Calculated properties

| formula | symmetry | case | theory | distance from the Pt atom to its nearest neighbour, O (charge -2) [Å] | displacement of the Pt atom from the lattice site (charge -2) [Å] | distance from the Pt atom to its nearest neighbour, O (charge -4) [Å] | displacement of the Pt atom from the lattice site (charge -4) [Å] |
|---|---|---|---|---|---|---|---|
| HfZrO₄ | Cmmm, no. 65 | Hf-site Pt | DFT (r2SCAN) | 2.06 | 0.00 | 1.98 | 1.28 |